DFT results

We ran DFT (PBEsol) on Al₃AuMg₂ in R3̄m, #166 (remark: doubtful) and found that its resistivity times mean free path, ρλ (along c) is 10.54 10⁻¹⁶ Ω m².
We ran DFT (r2SCAN) on LuAlO3 in P21/m and found that its mean distance from the Lu site to its 6 nearest neighbours is 2.233 Å.